Within r2SCAN meta-GGA, Au2GaInSr [I-4m2, no. 119] (remark: metallic, and in good metals electrons carry most of the heat) is found to have a bulk over shear modulus of 3.71, a longitudinal sound speed of 3.18 km/s, a transverse sound speed of 1.41 km/s, a mean sound speed of 1.60 km/s, a Debye temperature of 166 K and a minimum lattice thermal conductivity of 0.41 W/(m K).
Within r2SCAN meta-GGA, YZrAu6 [Pmm2] (remark: metallic, and in good metals electrons carry most of the heat) is found to have a bulk over shear modulus of 3.35, a longitudinal sound speed of 3.55 km/s, a transverse sound speed of 1.64 km/s, a mean sound speed of 1.85 km/s, a Debye temperature of 206 K and a minimum lattice thermal conductivity of 0.53 W/(m K).
Within r2SCAN meta-GGA, Ga4GeMg2 [I4/mmm, no. 139] (remark: metallic, and in good metals electrons carry most of the heat) is found to have a bulk over shear modulus of 3.08, a longitudinal sound speed of 4.19 km/s, a transverse sound speed of 1.99 km/s, a mean sound speed of 2.24 km/s, a Debye temperature of 251 K and a minimum lattice thermal conductivity of 0.64 W/(m K).
Li4O4Pb [Cmcm, no. 63] was studied in r2SCAN meta-GGA, where its bulk over shear modulus equals 1.79, its longitudinal sound speed equals 5.02 km/s, its transverse sound speed equals 2.84 km/s, its mean sound speed equals 3.16 km/s, its Debye temperature equals 425 K and its minimum lattice thermal conductivity equals 1.2 W/(m K).
F6NbTi [I4/mmm, no. 139] was studied in r2SCAN+U, where its bulk over shear modulus equals 2.87, its longitudinal sound speed equals 6.58 km/s, its transverse sound speed equals 3.21 km/s, its mean sound speed equals 3.61 km/s, its Debye temperature equals 421 K and its minimum lattice thermal conductivity equals 1.1 W/(m K).
AlNiSi [Pnma, no. 62] was studied in r2SCAN meta-GGA (remark: metallic, and in good metals electrons carry most of the heat), where its bulk over shear modulus equals 2.26, its longitudinal sound speed equals 7.23 km/s, its transverse sound speed equals 3.81 km/s, its mean sound speed equals 4.26 km/s, its Debye temperature equals 530 K and its minimum lattice thermal conductivity equals 1.4 W/(m K).
Within r2SCAN meta-GGA, AgCFeSc2 [P4/mmm, no. 123] (remark: metallic, and in good metals electrons carry most of the heat) is found to have a bulk over shear modulus of 1.74, a longitudinal sound speed of 6.10 km/s, a transverse sound speed of 3.48 km/s, a mean sound speed of 3.86 km/s, a Debye temperature of 459 K and a minimum lattice thermal conductivity of 1.2 W/(m K).
Within r2SCAN meta-GGA, BiMgRu [I4/mmm, no. 139] (remark: metallic, and in good metals electrons carry most of the heat) is found to have a bulk over shear modulus of 1.85, a longitudinal sound speed of 3.85 km/s, a transverse sound speed of 2.16 km/s, a mean sound speed of 2.40 km/s, a Debye temperature of 261 K and a minimum lattice thermal conductivity of 0.60 W/(m K).
Within r2SCAN meta-GGA, Ga2O7Si2 [P21/c, no. 14] is found to have a bulk over shear modulus of 1.83, a longitudinal sound speed of 7.28 km/s, a transverse sound speed of 4.10 km/s, a mean sound speed of 4.56 km/s, a Debye temperature of 611 K and a minimum lattice thermal conductivity of 1.7 W/(m K).
Cl6InK3 [P21/c, no. 14] was studied in r2SCAN+rVV10, where its bulk over shear modulus equals 2.18, its longitudinal sound speed equals 3.60 km/s, its transverse sound speed equals 1.92 km/s, its mean sound speed equals 2.15 km/s, its Debye temperature equals 211 K and its minimum lattice thermal conductivity equals 0.45 W/(m K).
Within r2SCAN meta-GGA, CoFeP2Pd2 [P-4m2, no. 115] (remark: metallic, and in good metals electrons carry most of the heat) is found to have a bulk over shear modulus of 2.97, a longitudinal sound speed of 5.69 km/s, a transverse sound speed of 2.74 km/s, a mean sound speed of 3.08 km/s, a Debye temperature of 395 K and a minimum lattice thermal conductivity of 1.2 W/(m K).
Within r2SCAN meta-GGA, Pd8Y [I4/mmm, no. 139] (remark: metallic, and in good metals electrons carry most of the heat) is found to have a bulk over shear modulus of 3.34, a longitudinal sound speed of 4.52 km/s, a transverse sound speed of 2.09 km/s, a mean sound speed of 2.36 km/s, a Debye temperature of 279 K and a minimum lattice thermal conductivity of 0.77 W/(m K).
W5Mo4 [I4/mmm] was studied in r2SCAN meta-GGA (remark: metallic, and in good metals electrons carry most of the heat), where its bulk over shear modulus equals 2.05, its longitudinal sound speed equals 5.70 km/s, its transverse sound speed equals 3.10 km/s, its mean sound speed equals 3.46 km/s, its Debye temperature equals 410 K and its minimum lattice thermal conductivity equals 1.1 W/(m K).
ZnSc5S8 [F-43m] was studied in r2SCAN meta-GGA (remark: metallic, and in good metals electrons carry most of the heat), where its bulk over shear modulus equals 2.99, its longitudinal sound speed equals 6.19 km/s, its transverse sound speed equals 2.98 km/s, its mean sound speed equals 3.35 km/s, its Debye temperature equals 360 K and its minimum lattice thermal conductivity equals 0.88 W/(m K).
Ba4P4Ti [P42/nmc, no. 137] was studied in r2SCAN+rVV10, where its bulk over shear modulus equals 2.35, its longitudinal sound speed equals 4.07 km/s, its transverse sound speed equals 2.12 km/s, its mean sound speed equals 2.37 km/s, its Debye temperature equals 223 K and its minimum lattice thermal conductivity equals 0.46 W/(m K).
Nb2TaTi [F-43m, no. 216] was studied in r2SCAN meta-GGA (remark: metallic, and in good metals electrons carry most of the heat), where its bulk over shear modulus equals 5.22, its longitudinal sound speed equals 4.48 km/s, its transverse sound speed equals 1.75 km/s, its mean sound speed equals 1.98 km/s, its Debye temperature equals 226 K and its minimum lattice thermal conductivity equals 0.65 W/(m K).
BiTeTh [P4/nmm, no. 129] was studied in r2SCAN+rVV10 (remark: metallic, and in good metals electrons carry most of the heat), where its bulk over shear modulus equals 2.30, its longitudinal sound speed equals 3.37 km/s, its transverse sound speed equals 1.77 km/s, its mean sound speed equals 1.98 km/s, its Debye temperature equals 187 K and its minimum lattice thermal conductivity equals 0.39 W/(m K).
AlEr2Ni2 [Immm, no. 71] was studied in r2SCAN meta-GGA (remark: metallic, and in good metals electrons carry most of the heat), where its bulk over shear modulus equals 2.48, its longitudinal sound speed equals 4.21 km/s, its transverse sound speed equals 2.16 km/s, its mean sound speed equals 2.42 km/s, its Debye temperature equals 275 K and its minimum lattice thermal conductivity equals 0.69 W/(m K).
B2Ca3Rh7 [R-3m, no. 166] was studied in r2SCAN meta-GGA (remark: metallic, and in good metals electrons carry most of the heat), where its bulk over shear modulus equals 2.54, its longitudinal sound speed equals 5.35 km/s, its transverse sound speed equals 2.72 km/s, its mean sound speed equals 3.04 km/s, its Debye temperature equals 363 K and its minimum lattice thermal conductivity equals 0.96 W/(m K).
Within r2SCAN meta-GGA, InSnO2 [R-3m] (remark: metallic, and in good metals electrons carry most of the heat) is found to have a bulk over shear modulus of 2.55, a longitudinal sound speed of 5.13 km/s, a transverse sound speed of 2.60 km/s, a mean sound speed of 2.92 km/s, a Debye temperature of 346 K and a minimum lattice thermal conductivity of 0.91 W/(m K).
CuNiTe3 [Cmc21, no. 36] was studied in r2SCAN meta-GGA (remark: metallic, and in good metals electrons carry most of the heat), where its bulk over shear modulus equals 2.58, its longitudinal sound speed equals 3.58 km/s, its transverse sound speed equals 1.81 km/s, its mean sound speed equals 2.03 km/s, its Debye temperature equals 215 K and its minimum lattice thermal conductivity equals 0.51 W/(m K).
Pt11W3 [Amm2, no. 38] was studied in r2SCAN meta-GGA (remark: metallic, and in good metals electrons carry most of the heat), where its bulk over shear modulus equals 3.07, its longitudinal sound speed equals 4.52 km/s, its transverse sound speed equals 2.15 km/s, its mean sound speed equals 2.42 km/s, its Debye temperature equals 291 K and its minimum lattice thermal conductivity equals 0.80 W/(m K).
Al5Ga2Sc4 [P2/m, no. 10] was studied in r2SCAN meta-GGA (remark: metallic, and in good metals electrons carry most of the heat), where its bulk over shear modulus equals 1.47, its longitudinal sound speed equals 6.65 km/s, its transverse sound speed equals 3.97 km/s, its mean sound speed equals 4.39 km/s, its Debye temperature equals 494 K and its minimum lattice thermal conductivity equals 1.2 W/(m K).
ordered Mg0.25Hg0.75Te [I-42m, no. 121] was studied in r2SCAN+rVV10, where its bulk over shear modulus equals 3.19, its longitudinal sound speed equals 2.94 km/s, its transverse sound speed equals 1.38 km/s, its mean sound speed equals 1.55 km/s, its Debye temperature equals 142 K and its minimum lattice thermal conductivity equals 0.30 W/(m K).
Within r2SCAN meta-GGA, Ta5Ti [Cmmm, no. 65] (remark: metallic, and in good metals electrons carry most of the heat) is found to have a bulk over shear modulus of 3.15, a longitudinal sound speed of 4.16 km/s, a transverse sound speed of 1.97 km/s, a mean sound speed of 2.21 km/s, a Debye temperature of 252 K and a minimum lattice thermal conductivity of 0.66 W/(m K).
Within r2SCAN meta-GGA, CCoTi3 [Cmcm, no. 63] (remark: metallic, and in good metals electrons carry most of the heat) is found to have a bulk over shear modulus of 1.88, a longitudinal sound speed of 7.31 km/s, a transverse sound speed of 4.08 km/s, a mean sound speed of 4.54 km/s, a Debye temperature of 574 K and a minimum lattice thermal conductivity of 1.6 W/(m K).
Within r2SCAN meta-GGA, Pt9SbSc2 [P4/mmm, no. 123] (remark: metallic, and in good metals electrons carry most of the heat) is found to have a bulk over shear modulus of 2.84, a longitudinal sound speed of 4.31 km/s, a transverse sound speed of 2.11 km/s, a mean sound speed of 2.37 km/s, a Debye temperature of 280 K and a minimum lattice thermal conductivity of 0.75 W/(m K).
ClFeLiMoO4 [P21/m, no. 11] was studied in r2SCAN+U, where its bulk over shear modulus equals 2.33, its longitudinal sound speed equals 5.10 km/s, its transverse sound speed equals 2.67 km/s, its mean sound speed equals 2.98 km/s, its Debye temperature equals 357 K and its minimum lattice thermal conductivity equals 0.94 W/(m K).
Within r2SCAN meta-GGA, C6ScZr5 [C2/m, no. 12] (remark: metallic, and in good metals electrons carry most of the heat) is found to have a bulk over shear modulus of 1.43, a longitudinal sound speed of 8.31 km/s, a transverse sound speed of 5.00 km/s, a mean sound speed of 5.53 km/s, a Debye temperature of 700 K and a minimum lattice thermal conductivity of 1.8 W/(m K).
Bi3In4Mg2 [P-1, no. 2] was studied in r2SCAN+rVV10 (remark: metallic, and in good metals electrons carry most of the heat), where its bulk over shear modulus equals 3.90, its longitudinal sound speed equals 2.62 km/s, its transverse sound speed equals 1.15 km/s, its mean sound speed equals 1.29 km/s, its Debye temperature equals 127 K and its minimum lattice thermal conductivity equals 0.30 W/(m K).
Within r2SCAN meta-GGA, La3Ni4Zn2 [C2/m, no. 12] (remark: metallic, and in good metals electrons carry most of the heat) is found to have a bulk over shear modulus of 3.38, a longitudinal sound speed of 3.91 km/s, a transverse sound speed of 1.80 km/s, a mean sound speed of 2.03 km/s, a Debye temperature of 225 K and a minimum lattice thermal conductivity of 0.58 W/(m K).
NbO8P2Sr [C2/m, no. 12] was studied in r2SCAN meta-GGA, where its bulk over shear modulus equals 1.77, its longitudinal sound speed equals 5.72 km/s, its transverse sound speed equals 3.24 km/s, its mean sound speed equals 3.60 km/s, its Debye temperature equals 449 K and its minimum lattice thermal conductivity equals 1.2 W/(m K).